First-principles data

cubic ordered ZnSe₀.₂₅S₀.₇₅ in P4̄3m, Bi-for-Zn substitution (Bi_{Zn}), chemically ordered alloy
functional: DFT-HSE06
remark: spin-orbit coupling matters here, and is left out; the host's gap may be too narrow
transition level above valence band (+1/0): 2.24 eV
transition level below conduction band (+1/0): 0.79 eV
transition level above valence band (0/-1): 2.79 eV
transition level below conduction band (0/-1): 0.24 eV

sphalerite ZnTe, Bi-for-Te substitution (Bi_{Te})
functional: r²SCAN+rVV10 with HSE06 band edges
remark: spin-orbit coupling matters here, and is left out; this method missed its lab check
transition level above valence band (+1/0): 0.21 eV
transition level below conduction band (+1/0): 2.11 eV
transition level above valence band (0/-1): 0.67 eV
transition level below conduction band (0/-1): 1.66 eV

ordered Hf₀.₅Zr₀.₅O₂ in P2₁, Pt-for-Hf substitution (Pt_{Hf}), chemically ordered alloy
functional: DD-RSH-CAM
remark: spin-orbit coupling matters here, and is left out; less sure for a partly filled d or f shell; the carriers may be the host's own; a charge may not be stable
transition level above valence band (+2/+1): 0.96 eV
transition level below conduction band (+2/+1): 5.76 eV

Si_Sn in free-standing puckered monolayer SnS
functional: r²SCAN+rVV10
remark: the same atoms are lower as another defect; one charge is never the lowest in HSE06 (negative U); such values missed their lab check
transition level above valence band (0/-1): 2.16 eV
transition level below conduction band (0/-1): -0.29 eV
transition level relative to the vacuum level (0/-1): -2.80 eV

rhombohedral Sb₂Te₃ in R3̄m, W interstitial (Wᵢ)
functional: DFT-HSE06
remark: an unsure finite-size correction; a lower state may be missing; spin-orbit coupling matters here, and is left out; less sure for a partly filled d or f shell; a charge may not be stable; this method missed its lab check
transition level above valence band (+2/0): 0.13 eV
transition level below conduction band (+2/0): 0.34 eV

tetragonal ordered Mg₀.₅Zn₀.₅Se in P4̄m2, Y-for-Mg substitution (Y_{Mg}), chemically ordered alloy
functional: r²SCAN+rVV10 with HSE06 band edges + a hydrogenic model with r²SCAN's band mass
remark: the host's gap may be too narrow; this method missed its lab check
transition level above valence band (+1/0): 2.90 eV
transition level below conduction band (+1/0): 0.04 eV

bixbyite In₂O₃, Zn–Zr complex (Zn_{In}–Zr_{In}), most favourable atomic arrangement for each defect charge
functional: DFT-HSE06
remark: the pair may not be bound; not checked against measurements
transition level above valence band (+2/+1): 0.17 eV
pressure coefficient of the transition level's height above the valence band (+2/+1): -13 meV/GPa
pressure coefficient of the transition level's depth below the conduction band (+2/+1): 50 meV/GPa

zinc-blende GaAs in F-43m, vacancy of As next to interstitial H, net spin 0 μB at charge +2 and 1 μB at charge +1, in a metastable form at charge +1
functional: DD-r²SCAN
remark: one charge is never the lowest (negative U)
transition level above valence band (+2/+1): 0.74 eV
transition level below conduction band (+2/+1): 0.61 eV